formula  space group  theory  formation energy from the elements [eV/atom]
HfVTiN3  P3m1  GGA-PBEsol  -1.67
RhAuSn2  P-3m1  GGA-PBEsol  -0.29